Q: What does transition-state theory on rev-vdW-DF2//r2SCAN+rVV10 give for H2O adsorbed on a full inhibitor layer of (diethylamino)trimethylsilane (bound by SiMe3(NEt2) → SiC7H18N* + ½ H2; 1.9 per nm²) on bare Ru(0001) (1.57 nm² cell, gas at 10 Pa) (remark: r2SCAN+rVV10 missed its lab check on layers' densities and losses; includes a rearrangement of the surface)?
A: The log10 θeq of the intact molecule at 250 °C, neglecting reactions is -11.3.